DFT results

| crystal | symmetry | theory | shortest distance from B to its first shell of neighbours [Å] | longest distance from B to its first shell of neighbours [Å] |
|---|---|---|---|---|
| BF2 | P21/c | HSE06+D3 | 1.320 | 1.328 |